amorphous In-Ga-Zn oxide (In:Ga:Zn = 1:4:1), O atom (neighbours Ga at 1.81 Å (which has 4 O), Ga at 1.88 Å (5 O), Zn at 2.07 Å (5 O)), defect-free, quenched sample 5, 1 eV broadening, energy scale calibrated to ZnO's measured peak | r²SCAN with half a core hole (remark: not checked against measurements; a learned potential made the glass) | O K-edge absorption intensity at the top of peak 1 of 4 (as a cross section) 0.90 Mb | peak absorption cross section at the oxygen K edge (2nd peak out of 4) 1.21 Mb | σ_abs at the 3rd of 4 O K-edge peaks 0.83 Mb | O K-edge XAS peak cross-section (peak 4 of 4) 0.49 Mb